Simulation summary

## rhombohedral MgCuAu₄Al₂ [R3̄m]
r²SCAN results
imaginary part of the dielectric constant due to interband transitions at 0.5 eV: 46
imaginary part of the dielectric constant due to interband transitions at 0.75 eV: 25
imaginary part of the dielectric constant due to interband transitions at 1 eV: 19
imaginary part of the dielectric constant due to interband transitions at 1.25 eV: 13
imaginary part of the dielectric constant due to interband transitions at 1.5 eV: 13
imaginary part of the dielectric constant due to interband transitions at 2 eV: 20